{"formula": "Zr2BBr2", "sg": "R-3m", "xc": "r²SCAN+rVV10", "formation energy [eV per atom]": -1.35}